Within DFT (r2SCAN), a Se-for-P substitution in B$_5$N$_2$P$_2$As in #119 (25% Se doping) is found to have a lattice parameter a of 3.035 Å, a c of 21.37 Å, a mean dopant–neighbour distance over the 4 closest atoms of 2.035 Å and a relative variation of the volume per atom of 2.134 %.
Sn2Ge3 in I41 was studied in DFT (r2SCAN), where its lattice parameter a equals 9.527 Å and its c equals 6.039 Å.
Within DFT (r2SCAN), a Si-for-In substitution (site 3 of 5) in In$_5$Ga$_2$P$_3$Sb$_4$ in #8 (site fraction 1/15) is found to have a lattice parameter a of 7.508 Å, a unit-cell edge length b of 4.344 Å, a c of 25.13 Å, a mean dopant–neighbour distance over the 4 closest atoms of 2.591 Å and a relative variation of the volume per atom of -0.981 %.
Within DFT (r2SCAN), a Ni-for-Pt substitution in PtAuAgZn in #99 (site fraction 1/8) is found to have a lattice parameter a of 2.879 Å, a c of 7.565 Å, a mean dopant–neighbour distance over the 12 closest atoms of 2.735 Å and a relative variation of the volume per atom of -0.839 %.
An Y-for-In substitution (11-fold site) in Pt$_2$In$_3$ in #164 (site fraction 1/18) was studied in DFT (r2SCAN), where its lattice parameter a equals 4.574 Å, its c equals 5.639 Å, its mean dopant–neighbour distance over the 11 closest atoms equals 3.072 Å and its relative variation of the volume per atom equals 1.240 %.
A Mn-for-W substitution in 2H-tungsten disulphide in #194 (site fraction 1/8) was studied in r2SCAN+D3(BJ), where its lattice parameter a equals 3.167 Å, its c equals 12.34 Å, its mean dopant–neighbour distance over the 6 closest atoms equals 2.321 Å and its relative variation of the volume per atom equals -0.603 %.
In experiments on MgO (Fm-3m), a = 4.213 Å (face-centred cubic). magnesia (MgO) in #225 was studied in DFT (r2SCAN), where its lattice parameter a equals 4.195 Å.
Within DFT (r2SCAN), a Zr-for-Ta substitution in Ta$_2$W$_2$MoN$_5$ in #187 (site fraction 1/8) is found to have a lattice parameter a of 2.904 Å and a mean dopant–neighbour distance over the 6 closest atoms of 2.267 Å.
I substituting for Te (site 3 of 6) in BiInSb2Te6 in Cm (1 in 18) was studied in r2SCAN+D3(BJ), where its lattice parameter a equals 7.488 Å, its unit-cell edge length b equals 4.327 Å, its c equals 20.58 Å, its mean dopant–neighbour distance over the 3 closest atoms equals 3.244 Å and its relative variation of the volume per atom equals 0.404 %.
Within r2SCAN+D3(BJ), Hf4SnS3Se7 in P3m1 is found to have a lattice parameter a of 3.724 Å and a c of 30.62 Å.
Within DFT-PBEsol, Cu substituting for Cr (site 3 of 3) in Cr5MnRh6 in Cmmm (1 in 15) (remark: not the ground state; doubtful) is found to have a lattice parameter a of 3.731 Å, a unit-cell edge length b of 11.26 Å, a c of 7.209 Å, a mean dopant–neighbour distance over the 12 closest atoms of 2.644 Å and a relative variation of the volume per atom of -0.111 %.
A Hf-for-Sc substitution in Mg$_7$Sc in #225 (site fraction 1/8) was studied in DFT (r2SCAN), where its lattice parameter a equals 9.024 Å, its mean dopant–neighbour distance over the 12 closest atoms equals 3.146 Å and its relative variation of the volume per atom equals -0.394 %.